DFT-r2SCAN run on EuIr2As2 (P4/nmm) finished: ρ = 12.44 g/cm³, decomposition energy (negative if stable) = 37 meV atom⁻¹, atomization energy per atom = 5.18 eV/atom, DOS(E_F) = 0.48 per eV per atom
r²SCAN+rVV10 run on Nb3Pt(111)/CaAgP(10-10) (remark: this method failed a lab check: work of separation) finished: interface separation energy = 3.01 J m-2
HSE06 with spin–orbit coupling run on AlxGa1−xN (x = 0.1875)–In0.1875Al0.0625Ga0.75N heterointerface (substrate: Al0.1875Ga0.8125N(0001)) finished: conduction-band offset (In0.1875Al0.0625Ga0.75N minus Al0.1875Ga0.8125N) = -0.652 eV, calculated band gap E_g of Al0.1875Ga0.8125N = 3.60 eV, calculated band gap E_g of In0.1875Al0.0625Ga0.75N = 2.65 eV
r²SCAN+rVV10 with HSE06 band edges run on SrNb2O6(010)/Li2S(110) heterojunction finished: valence-band offset (SrNb2O6 minus Li2S) = -1.76 eV, conduction-band offset (SrNb2O6 minus Li2S) = -1.57 eV
r²SCAN+rVV10 with HSE06 band edges run on VH2(111)/Cu2HgSiTe4(001) interface (remark: this method failed a lab check: a barrier's change between two metals on one substrate) finished: barrier height Φ_Bn = 0.237 eV, barrier height Φ_Bp = 0.457 eV
r²SCAN+rVV10 run on La2AlSb4 (P-4m2) finished: volume = 29.3 Å³/atom
r²SCAN+rVV10 with HSE06 band edges run on Fddd Sc2Te3(001) on Fm-3m Xe(110) finished: valence-band offset (Sc2Te3 minus Xe) = 3.93 eV, conduction-band offset (Sc2Te3 minus Xe) = -2.72 eV
r²SCAN+rVV10 with HSE06 band edges run on Ru(0001) bonded to M′-fergusonite-type YTaO4(−111) finished: barrier height Φ_Bn = 1.96 eV
r²SCAN+rVV10 run on Tb(0001)/Bi2Se3(0001) (remark: this method failed a lab check: work of separation) finished: interface separation energy = 2.25 J m-2
r²SCAN+rVV10 run on AlGaN2(010) [wurtzite (10-10)]/BaBiO3(001) finished: interface separation energy = 1.16 J m-2, minimum interfacial distance = 1.94 Å, interface dipole Δ = 2.27 eV
r²SCAN+rVV10 run on Mo(100)/Ar(111), lattice match 4 finished: minimum interfacial distance = 3.58 Å, interface dipole Δ = 0.840 eV
r²SCAN+rVV10 run on Fe(110) bonded to TaN(10−11) (ε-TaN type) finished: work of interfacial separation per unit area = 3.71 J m-2, work of adhesion (lesser of the work of separation and twice the metal surface energy) = 3.71 J m-2, contact angle (CA) = 72.2 deg, film–substrate separation = 1.55 Å
r²SCAN+rVV10 run on Fm-3m InTe(111) on Cmcm Pd3S(001) finished: interface separation energy = 2.11 J m-2, minimum interfacial distance = 2.59 Å, V_CPD = -0.767 eV
r²SCAN+rVV10 run on Ta2Ni(110)/SrCaSn(001) finished: minimum interfacial distance = 2.77 Å, interface dipole Δ = 1.44 eV
DFT-r2SCAN run on TaAlGe (#43) finished: E_form = -0.30 eV/atom
r²SCAN+rVV10 run on CdZnTe2(100) [zincblende (110)]/ZrSe3(001) finished: interface separation energy = 0.214 J m-2, minimum interfacial distance = 3.55 Å, interface dipole Δ = 0.127 eV
a dielectric-dependent hybrid with spin–orbit coupling run on β-Al0.25In0.25Ga1.5O3–β-(AlxGa1−x)2O3 (x = 0.25) heterointerface (substrate: β-Al0.5Ga1.5O3(−201)) finished: conduction-band offset (β-Al0.5Ga1.5O3 minus β-Al0.25In0.25Ga1.5O3) = 0.296 eV, calculated band gap E_g of β-Al0.25In0.25Ga1.5O3 = 5.12 eV, calculated band gap E_g of β-Al0.5Ga1.5O3 = 5.55 eV
r²SCAN+rVV10 with HSE06 band edges run on CdSnAs2(110)/Cu2O(110) heterojunction finished: valence-band offset (CdSnAs2 minus Cu2O) = 0.818 eV, conduction-band offset (CdSnAs2 minus Cu2O) = -0.943 eV
r²SCAN with HSE06 band edges run on PtGe2 on SiGe(001) finished: barrier height Φ_Bn = 0.867 eV, barrier height Φ_Bp = 0.168 eV
DFT-r2SCAN run on ZrNb3C4 (#221) finished: E_form = -0.72 eV/atom
r²SCAN+rVV10 run on CaF2 (Pnma) finished: ρ = 3.58 g/cm³, decomposition energy (negative if stable) = 24 meV atom⁻¹, atomization energy per atom = 5.59 eV/atom [expt.: CaF2 (CaF2 type, Fm-3m): density = 3.18 g/cm³; CaF2 (Fm-3m): cohesive energy = 370 kcal/mol (total bonding energy per mole of formula units)]
r²SCAN+rVV10 run on WC(10-10)/WSi2(001) finished: interface separation energy = 3.63 J m-2, minimum interfacial distance = 1.83 Å, V_CPD = 0.836 eV
r²SCAN+rVV10 run on HfB2(11-20)/KMgF3(100) (remark: this method failed a lab check: work of separation) finished: interface separation energy = 0.965 J m-2
r²SCAN+rVV10 with HSE06 band edges run on TaB2(0001)/SnO(001) interface (remark: this method failed a lab check: a barrier's change between two metals on one substrate) finished: barrier height Φ_Bn = -0.0761 eV, barrier height Φ_Bp = 0.318 eV
r²SCAN+rVV10 run on ilmenite-type ZnTiO3 (#148) finished: modulus of rigidity = 66 GPa, modulus of elasticity = 179 GPa
DFT-r2SCAN run on Y3Si5/BeTe(110) interface finished: interface energy = -0.242 J m-2
r²SCAN+rVV10 run on ZrRu(110)/SrWO4(001) (remark: this method failed a lab check: work of separation) finished: interface separation energy = 1.44 J m-2
r²SCAN+rVV10 with HSE06 band edges run on Mg3Sb2(0001)/Si(100) heterojunction, lattice match 2 finished: valence-band offset (Mg3Sb2 minus Si) = 0.348 eV, conduction-band offset (Mg3Sb2 minus Si) = -0.250 eV
r²SCAN+rVV10 run on Ru(0001)/Sc2O2S(0001) finished: minimum interfacial distance = 2.18 Å, interface dipole Δ = 1.22 eV
r²SCAN+rVV10 with HSE06 band edges run on CaS(100)/Th2N2Te(101) heterojunction, lattice match 2 finished: valence-band offset (CaS minus Th2N2Te) = -1.38 eV, conduction-band offset (CaS minus Th2N2Te) = -0.0314 eV
r²SCAN+rVV10 with HSE06 band edges run on I4/mmm MoSi2(001) on P213 RuSi(100) (remark: this method failed a lab check: a barrier's change between two metals on one substrate) finished: barrier height Φ_Bn = 0.419 eV, barrier height Φ_Bp = 0.277 eV
r²SCAN+rVV10 with HSE06 band edges run on Hf3AlN(001)/ScAl3C3(0001) interface (remark: this method failed a lab check: a barrier's change between two metals on one substrate) finished: barrier height Φ_Bn = 0.246 eV, barrier height Φ_Bp = 0.484 eV